Simulation summary

Crystal & Space group & System & Functional & Shear modulus G [GPa] & Young's modulus (Y) [GPa] \\
\hline
tetragonal Zr$_{2}$ZnGa$_{7}$ & P4mm & spin polarisation off & PBE & 35 & 93 \\